Compound & Space group & Case & Theory & Electronic density of states near the Fermi level (within about 0.4 eV) [states/eV per atom] & Maximum spin magnetic moment on a single atom [μ_B] \\
\hline
RuIrCo & P3m1 & -1% uniaxial strain along [11-20] & AM05 & 1.208 & 1.299 \\